Simulation summary

1. (11-20) AlSc4Zn3 surface (space group R-3m, #166), 9.4-Å-thick slab: HSE12 vacuum work function 3.90 eV
2. MgRhSb (space group F-43m, #216), tin incorporated on the magnesium sublattice, 1 out of 8: HSE06 substitutional energy 0.11 eV
3. ZrSSe (space group Pm), Ta substituting for Zr (next to 4 S and 2 Se), 1 in 8: rev-vdW-DF2 (remark: doubtful: the moment doesn't fit the electron count, so bands are partly filled on this k-mesh) total spin magnetic moment of the cell 0.631 μ_B, maximum spin magnetic moment on a single atom 0.216 μ_B
4. (100) MgSe2TeZn2 surface (space group Imm2, #44), 4.1-Å-thick slab: PBEsol valence band maximum below the vacuum level 5.87 eV